We ran EAM (force field) on Zr8Co3Cu (C222) (+0.5% biaxial strain parallel to (010)) and found that its atomic volume is 18.2 Å³/atom.

We ran DFT-LDA on Hf8NiAg3 (P4/mmm) (remark: doubtful: it includes the strain energy of another functional's geometry) and found that its formation energy is -0.16 eV per atom.

When Ti2Co2SiGe (Pm) (Pm order with 42% unlike pairs) is calculated with DFT (PBEsol), the formation energy is -0.79 eV per atom.

We ran LDA+U on Cs2UO2Cl4 (C2/m) and found that its calculated lowest direct bandgap is 3.124 eV.

We ran M08-HX on LaInCu2Te4 (P2/m) (same cell size and shape as YInCu2Te4) and found that its calculated band gap is 2.69 eV.

When B2ClBr5 (Pm) is calculated with PBEsol+D3(BJ), the calculated band gap is 3.71 eV.

We ran GW (G0W0@r2SCAN) on ordered PbCdS1.5Se0.5 (R3m) and found that its calculated lowest direct bandgap is 1.574 eV.

We ran DFT (r2SCAN) on HfCoNiSi2 (Cccm) (-1.2% biaxial strain parallel to (001)) and found that its a-axis lattice constant is 5.147 Å, its b lattice parameter is 9.530 Å, its c is 5.282 Å, its crystallographic density D_x is 9.031 g/cm³, its average nearest-neighbour interatomic distance is 2.336 Å and its shortest bond length from Ni to its first coordination sphere is 2.232 Å.